Calculated properties

compound; case; functional; remark; energy from the valence band maximum to the vacuum level (average of both surfaces) [eV]; χ (mean of both faces) [eV]; calculated band gap Eg (counting any surface states) [eV]
m-ZrO2 (100) slab in vacuum (P21/c, 6 cation layers); 2 HF adsorbed on each surface per 28 Å² cell; one-shot HSE06 on r2SCAN+rVV10 orbitals and geometries; "not checked against measurements; sensitive to the arrangement of H; the k-mesh can miss a band edge"; 8.67; 3.18; 5.49